Calculated properties

Cu2 Mg1 O4 (space group I41/a, #88), O 1s XPS peak, reference: IrO2, in space group 136
functional: DFT (r2SCAN)
binding energy EB (E_VBM = 0): 527.89 eV
core-electron binding energy shift (ΔCEBE): -2.11 eV
initial-state contribution to the binding energy shift: -2.52 eV
core-level shift due to final-state effects: 0.42 eV

orthorhombic Bi2SiO5 (space group Cmc21, #36), Bi 4f7/2 XPS peak
functional: hybrid DFT (HSE06)
binding energy EB (E_VBM = 0): 155.36 eV

Cu2 O2 Sr1 (space group I41/amd, #141), Cu 2p3/2 XPS peak
functional: hybrid DFT (HSE06)
binding energy EB (E_VBM = 0): 929.58 eV

Ba5 O15 Ta4 (space group P-3m1, #164), Ta 4f XPS peak, reference: tantalum, in space group 229
functional: DFT (r2SCAN)
binding energy EB (E_VBM = 0): 23.32 eV
core-electron binding energy shift (ΔCEBE): 1.72 eV
initial-state contribution to the binding energy shift: -0.18 eV
core-level shift due to final-state effects: 1.90 eV

Ni2SiO4 (space group Fd-3m), Si 2p3/2 core level
functional: r2SCAN+U
binding energy EB (E_VBM = 0): 101.82 eV

Sr2FeO3Br (space group P4/nmm), Fe 2p3/2 core level
functional: hybrid DFT (HSE06)
binding energy EB (E_VBM = 0): 707.06 eV

In1 O4 V1 (space group C2/m, #12), O 1s XPS peak, reference: IrO2, in space group 136
functional: DFT (r2SCAN)
binding energy EB (E_VBM = 0): 528.15 eV
core-electron binding energy shift (ΔCEBE): -1.85 eV
initial-state contribution to the binding energy shift: -2.82 eV
core-level shift due to final-state effects: 0.97 eV

BaZn2Si2O7 (space group Cmcm), Ba 3d5/2 core level
functional: hybrid DFT (HSE06)
binding energy EB (E_VBM = 0): 773.60 eV

VP2O7 (space group P21), V 2p3/2 core level
functional: r2SCAN+U
binding energy EB (E_VBM = 0): 516.34 eV

pre-perovskite PbTiO3 (space group I4/m, #87), Ti 2p3/2 XPS peak
functional: hybrid DFT (HSE06)
binding energy EB (E_VBM = 0): 455.41 eV

Mo1 Se16 W7 (space group P-6m2, #187), W 4f XPS peak, reference: tungsten, in space group 229
functional: DFT (r2SCAN)
binding energy EB (E_VBM = 0): 31.83 eV
core-electron binding energy shift (ΔCEBE): 0.43 eV
initial-state contribution to the binding energy shift: 0.35 eV
core-level shift due to final-state effects: 0.08 eV

VO2(A) (space group P4/ncc, #130), V 2p3/2 XPS peak
functional: r2SCAN+U
binding energy EB (E_VBM = 0): 516.12 eV